Calculated properties

r2SCAN+rVV10 run on ZnBeTe₂ [Cm], 300 K finished: heat-carrier mean free path (median) = 180 nm, κ-weighted median phonon speed = 2.1 km s⁻¹, median relaxation time of heat-carrying phonons = 84 ps
r²SCAN run on cubic GdNiSb, 600 K finished: heat-carrier mean free path (median) = 11 nm, κ-weighted median phonon speed = 2.4 km s⁻¹, median relaxation time of heat-carrying phonons = 4.6 ps
r2SCAN+U run on MgCoGe₂O₆ [P1̄], 300 K finished: heat-carrier mean free path (median) = 75 nm, κ-weighted median phonon speed = 3.6 km s⁻¹, median relaxation time of heat-carrying phonons = 17 ps
r2SCAN+U run on ZnScCrO₄ [Imma], 600 K finished: heat-carrier mean free path (median) = 69 nm, κ-weighted median phonon speed = 3.8 km s⁻¹, median relaxation time of heat-carrying phonons = 16 ps
r²SCAN run on orthorhombic zinc tantalate, 600 K finished: heat-carrier mean free path (median) = 9.0 nm, κ-weighted median phonon speed = 2.3 km s⁻¹, median relaxation time of heat-carrying phonons = 3.0 ps
r²SCAN run on Ba₂Sc₂O₅ [Ima2], 600 K finished: heat-carrier mean free path (median) = 19 nm, κ-weighted median phonon speed = 2.9 km s⁻¹, median relaxation time of heat-carrying phonons = 6.0 ps
r²SCAN run on Dy₂HfS₅ [Pnma], 300 K finished: heat-carrier mean free path (median) = 44 nm, κ-weighted median phonon speed = 2.4 km s⁻¹, median relaxation time of heat-carrying phonons = 17 ps
r²SCAN run on hexagonal dysprosia, 600 K finished: heat-carrier mean free path (median) = 5.4 nm, κ-weighted median phonon speed = 3.1 km s⁻¹, median relaxation time of heat-carrying phonons = 2.1 ps